First-principles data

Calculations on AuNaTe (No. 63) with r2SCAN, of the electrons alone, at long wavelengths yield an optical index n of 2.509 and a linear birefringence of 0.580.

With r2SCAN, of the electrons alone, at long wavelengths, we obtain for Th2K2P3F (No. 187) an optical index n of 2.720 and a linear birefringence of 1.045.

Calculations on Sr2Rb4Sb2O (No. 139) with PBEsol, of the electrons alone, at long wavelengths yield an optical index n of 2.760 and a linear birefringence of 0.314.

Calculations on VThN3 (No. 46) with r2SCAN, of the electrons alone, at long wavelengths yield an optical index n of 3.730 and a linear birefringence of 0.551.

Calculations on titanium dioxide(B) with r2SCAN, of the electrons alone, at long wavelengths yield an optical index n of 2.352 and a linear birefringence of 0.057. When TiO2 (anatase, I41/amd) is measured, the refractive index is 2.55 (in air). When TiO2 (rutile, P42/mnm) is measured, the size of the birefringence is 0.287 (visible).

Calculations on B-tantalum pentoxide with r2SCAN, of the electrons alone, at long wavelengths yield an optical index n of 2.266 and a linear birefringence of 0.193. Measurements on Ta2O5 (phase not stated) find a refractive index of 2.27 (at 488 nm).

Calculations on NaRbSiO3 (No. 4) with r2SCAN, of the electrons alone, at long wavelengths yield an optical index n of 1.575 and a linear birefringence of 0.026.

With r2SCAN, of the electrons alone, at long wavelengths, we obtain for Cs2HgF4 (I4/mmm) an optical index n of 1.597 and a linear birefringence of 0.025.

Calculations on NaI2F (P-6m2) with r2SCAN, of the electrons alone, at long wavelengths yield an optical index n of 1.914 and a linear birefringence of 0.604.

With r2SCAN, of the electrons alone, at long wavelengths, we obtain for hafnium titanate (No. 13) an optical index n of 2.321 and a linear birefringence of 0.136. As measured, HfTiO4 (orthorhombic, Pbcn) has a refractive index of 2.2 (film, at 550 nm, annealed, XPS Hf:Ti 0.38:0.62).

Calculations on Zr3Y2O9 (No. 2) with r2SCAN, of the electrons alone, at long wavelengths yield an optical index n of 2.123 and a linear birefringence of 0.042.

With r2SCAN, of the electrons alone, at long wavelengths, we obtain for Th2CN4 (No. 164) an optical index n of 2.361 and a linear birefringence of 0.240.

Calculations on ZrHfSe3S3 (No. 6) with r2SCAN, of the electrons alone yield an optical index n of 2.962 and a linear birefringence of 0.896.

Calculations on Zr2O(PO4)2 (Cmce) with r2SCAN, of the electrons alone, at long wavelengths yield an optical index n of 1.816 and a linear birefringence of 0.149.

Calculations on Sr3O4 (No. 8) with r2SCAN, of the electrons alone, at long wavelengths yield an optical index n of 1.844 and a linear birefringence of 0.078.

With r2SCAN, of the electrons alone, at long wavelengths, we obtain for SnAgLa3S7 (No. 173) an optical index n of 2.612 and a linear birefringence of 0.011.

Calculations on FLiBe (No. 121) with r2SCAN, of the electrons alone, at long wavelengths yield an optical index n of 1.333 and a linear birefringence of 0.005. Experiment gives Li2BeF4 (rhombohedral, R-3) a refractive index of 1.3 and a size of the birefringence of 0.006.

Calculations on HfLiRbTe3 (No. 62) with r2SCAN, of the electrons alone yield an optical index n of 2.634 and a linear birefringence of 0.904.

Calculations on Li3Sc(BO3)2 (P1) with HSE06, of the electrons alone, at long wavelengths yield an optical index n of 1.692 and a linear birefringence of 0.076.

With r2SCAN, of the electrons alone, at long wavelengths, we obtain for MgCdSe4C4N4 (No. 2) an optical index n of 1.901 and a linear birefringence of 0.428.

Calculations on TaNS (No. 166) with r2SCAN, of the electrons alone, at long wavelengths yield an optical index n of 3.116 and a linear birefringence of 1.234.

With r2SCAN, of the electrons alone, at long wavelengths, we obtain for selenium dioxide (No. 40) an optical index n of 1.944 and a linear birefringence of 0.418. Experiment gives SeO2 (P42/mbc) a refractive index of 1.76 (at 589 nm) and a size of the birefringence of 0.03 (at 589 nm).

Calculations on CaNaBO3 (No. 189) with r2SCAN, of the electrons alone, at long wavelengths yield an optical index n of 1.615 and a linear birefringence of 0.070.

Calculations on K2OSeCl4 (No. 99) with r2SCAN, of the electrons alone, at long wavelengths yield an optical index n of 1.698 and a linear birefringence of 0.196.